HSE06 gives the silver–sodium complex (Ag_Zn–Na_Zn) in B4 ZnO (charge -1, spin 1/2, about Cs symmetry, nucleus: Zn with 4 O at 1.92 to 1.98 Å, 3.11 Å from the atom with the most spin, mean of 2 alike) (remark: sensitive to the k-mesh; the isotropic part lacks core polarization) a ⁶⁷Zn principal hyperfine coupling constant (smallest in magnitude) of -1.78 MHz, a ⁶⁷Zn principal hyperfine coupling constant (intermediate in magnitude) of -2.00 MHz and a principal component of A(⁶⁷Zn) with the largest absolute value of -3.24 MHz. HSE06 predicts that zinc replacing boron in zincblende BN (charge 0, spin 1/2, about C3v symmetry, nucleus: Zn with 4 N at 1.80 to 1.86 Å, part of the defect, 1.86 Å from the atom with the most spin) (remark: the isotropic part lacks core polarization) has a ⁶⁷Zn principal hyperfine coupling constant (smallest in magnitude) of -13.4 MHz, a ⁶⁷Zn principal hyperfine coupling constant (intermediate in magnitude) of -67.4 MHz and a principal component of A(⁶⁷Zn) with the largest absolute value of -67.4 MHz. HSE06 gives the aluminum–zinc complex (Al_Sn–Zn_Sn) in rutile SnO2 (charge -2, spin 1/2, about Cs symmetry, nucleus: Zn with 5 O at 2.04 to 2.10 Å, part of the defect, 2.35 Å from the atom with the most spin) (remark: the isotropic part lacks core polarization) a ⁶⁷Zn principal hyperfine coupling constant (smallest in magnitude) of -3.94 MHz, a ⁶⁷Zn principal hyperfine coupling constant (intermediate in magnitude) of -4.08 MHz and a principal component of A(⁶⁷Zn) with the largest absolute value of -4.49 MHz. HSE06 gives W on In's site in InGaZnO4 (P2/m) (Ga and Zn ordered in rows, charge +1, spin 1, on the In site with 6 O at a mean 2.19 Å, about C2h symmetry, nucleus: Zn with 4 O at 1.96 to 2.04 Å, 3.55 Å from the atom with the most spin, mean of 4 alike) (remark: sensitive to the k-mesh; the isotropic part lacks core polarization) a ⁶⁷Zn principal hyperfine coupling constant (smallest in magnitude) of 2.66 MHz, a ⁶⁷Zn principal hyperfine coupling constant (intermediate in magnitude) of 2.72 MHz and a principal component of A(⁶⁷Zn) with the largest absolute value of 3.21 MHz.